crystal; space group; theory; remark; energy of mixing from SnSiC2 and GeSiC2 in the R3m structure [meV/atom]
SnGeSi2C4; Pm; AM05; doubtful: it includes the strain energy of another functional's geometry; 21.28
C₈GeSi₄Sn₃; R3m; AM05; doubtful: it includes the strain energy of another functional's geometry; 14.99